Calculated properties

[HSE] V_O with added F near the a-Al2O3/a-InGaZn4O7 interface, 0.4 Å from interface 2 on the amorphous Al2O3 side (remark: one site in one model; a nearby site is lower; a lower state of another sort isn't counted; includes a wider rearrangement of the stack; an unsure charge correction; a lower structure may be missing; not checked against measurements): F dissociation energy to interstitial F 3.7 Å into a-Al2O3, E_F at the VBM of a-InGaZn4O7 = 0.99 eV, F binding energy relative to interstitial F 3.7 Å into a-Al2O3, positive if bound, E_F at midgap of a-InGaZn4O7 = 1.96 eV, binding energy (positive if bound) relative to interstitial F 3.7 Å into the amorphous Al2O3, Fermi level at the CBM of amorphous InGaZn4O7 = 1.96 eV